Computed values

1. La₃RuTe [No. 12], I_{Te}, 1 in 6: vdW-DF2 (remark: doubtful: the cells may differ in a second way, such as a distortion that only some of them made, so their differences needn't come from the stated change) mean density of states in a window of roughly ±0.4 eV centred on EF 0.759 states/eV per atom
2. monoclinic indium niobate, Cd_{Nb}, 1 in 4: r2SCAN meta-GGA cell length a 4.849 Å, lattice constant b 5.879 Å, lattice constant c 5.252 Å, mean distance between the dopant and its 6 nearest neighbours 2.197 Å, change in average atomic volume 3.178 %
3. CaCo2BP [I4mm]: SevenNet-l3i5 (machine-learned potential) K0 84 GPa
4. ordered Ge₀.₆₈₇₅Si₀.₃₁₂₅ [No. 156], V_{Ge}⁰ (site 7 of 11), 48-atom cell, Si-rich: r2SCAN meta-GGA E_form 2.8 eV